With HSE06 hybrid DFT, we obtain for atomic titanium adsorbed on suspended monolayer 2H-WSe₂ subjected to 2% equibiaxial tension (remark: such sites, shapes and spins missed their lab check) a height of the Ti atom above the sheet's outer atomic plane (charge +1) of 1.65 Å, a Bader charge of the Ti atom (charge +1) of 1.04 e, a net spin moment (charge 0) of 0.0 μB, a distance from the Ti atom to its nearest neighbour, Se (charge 0) of 2.26 Å and a Bader charge of the Ti atom (charge 0) of 1.35 e.